Computed values

Task: estimate the DFT-PBEsol result for Be on In's site next to a vacancy of In in zinc-blende InP [F-43m] (in the lowest form on its migration path) (remark: the pair may not be bound; the same calculation in r2SCAN missed its lab check).
Answer: relaxation volume at charge -4, Fermi level at the top of the valence band -47.2 Å^3 and charge-state -4 relaxation volume, Fermi level pinned to the conduction band edge -98.6 Å^3

Task: estimate the hybrid DFT (HSE06) result for the Zr–K complex (Zr$_\text{Si}$–K$_\text{i}$) in α-quartz SiO$_2$ [P3$_2$21] (in its lowest form at each charge) (remark: depends on the cell's size; not checked against measurements).
Answer: relaxation volume at charge +1, Fermi level at the top of the valence band 51.4 Å^3, charge-state +1 relaxation volume, Fermi level pinned to the conduction band edge 68.2 Å^3, dE_f/dε_∥ ((001) biaxial strain, tension positive, charge state +1, E$_F$ = E$_{VBM}$) -202 meV/%, rate of change of the formation energy with uniaxial-stress tensile strain along [100], q = +1, Fermi energy at the valence band edge, lowest value over orientations -138 meV/% and max ∂E$_{form}$/∂ε for [100] uniaxial stress, tension positive, maximum taken over orientations, charge state q = +1, ε$_F$ = VBM -32 meV/%